Computed values

Formula & Symmetry & System & Theory & Remark & Result \\
\hline
pair of neutral Mg and Ga atoms in vacuum & - & lowest electronic state found, relative to the separate atoms & scalar-relativistic ωB97M-V & not checked against measurements & energy relative to the separated atoms at R = 0.2 Å 7115.0 eV; energy relative to the separated atoms at R = 0.25 Å 4519.5 eV; energy relative to the separated atoms at R = 0.3 Å 2957.1 eV; energy relative to the separated atoms at R = 0.35 Å 2004.9 eV; energy relative to the separated atoms at R = 0.4 Å 1401.0 eV; energy relative to the separated atoms at R = 0.45 Å 1006.4 eV \\
Ta (tantalum) & P42/mnm, tetragonal & Cu on a lattice site, the lowest of the inequivalent sites & PBEsol on r²SCAN geometries & not checked against measurements & dissolution energy of Cu, referenced to bulk Cu 0.18 eV \\